Q: What does r²SCAN give for lithium hexafluoroplatinate(IV) (space group P4_2/mnm)?
A: The conduction-band effective mass parallel to the ab plane is 1.7 m₀.

Task: estimate the r²SCAN result for InY2Si2 (space group P4/mbm).
Answer: lightness (L*) 77, CIELAB a* (+ red, − green) 3, CIELAB b* -2 and CIELAB chroma 4